DFT results

Crystal & Symmetry & Theory & Optical absorption per unit volume of a small spherical particle in water between 400 and 700 nm [μm²/μm³] & Optical absorption per unit volume of a small spherical particle in water between 700 and 1350 nm [μm²/μm³] \\
\hline
GaIrNiSc & I-4m2, no. 119 & DFT-r2SCAN & 17 & 4.2 \\
AuAg5Ba6 & Cmmm, no. 65 & DFT-r2SCAN & 21 & 18 \\
Ga4Pt3RhBa2 & P-4m2, no. 115 & DFT-r2SCAN & 24 & 5.0 \\
Zn4Cu4Zr & I4/mmm, no. 139 & DFT-r2SCAN & 15 & 4.0 \\
TaNbGaB & P-3m1 & DFT-r2SCAN & 11 & 5.2 \\
RuSc3 & Immm, no. 71 & DFT-r2SCAN & 15 & 6.4 \\
Pr7Li8Ge10 & Cmmm, no. 65 & DFT-r2SCAN & 13 & 5.6 \\
Rh2FeMg & P4/mmm, no. 123 & DFT-r2SCAN & 11 & 4.7 \\
Y8SiTe4S3 & R-3m & r2SCAN+rVV10 & 21 & 12 \\
GaBa6Br5 & C2/m, no. 12 & r2SCAN+rVV10 & 31 & 19 \\
ScHfZr2 & R3m & DFT-r2SCAN & 16 & 4.9 \\
Ca2Pt3 & Cmce & DFT-r2SCAN & 15 & 4.9 \\
RuYGe2 & P2_1/m, no. 11 & DFT-r2SCAN & 15 & 5.8 \\
AuRh3La4 & Pmm2, no. 25 & DFT-r2SCAN & 14 & 5.1 \\
Y4Rh2Pd & I-42d & DFT-r2SCAN & 15 & 5.0 \\
Ni20AlB14 & Fm-3m & DFT-r2SCAN & 20 & 5.7 \\